Simulation summary

Si-site Pb (site 1 of 3) in tetragonal Y2PtNi3Si4 (P-4m2, no. 115) (1 in 16) was studied in HSE06, where its density of states within about 0.4 eV of the Fermi level equals 0.355 states/eV per atom.

As-site Si in trigonal Sb4AsTe7 (P-3m1, no. 164) (1 in 4) was studied in LDA, where its density of states within about 0.4 eV of the Fermi level equals 0.352 states/eV per atom.

monoclinic Sn5Ge3Te4 (Cm, no. 8) was studied in HSE06, where its density of states within about 0.4 eV of the Fermi level equals 0.148 states/eV per atom.

A neutral Zn vacancy in RhCoZnAl (F-43m) (32-atom cell) was studied in PBEsol, where its density of states within about 0.4 eV of the Fermi level equals 0.873 states/eV per atom.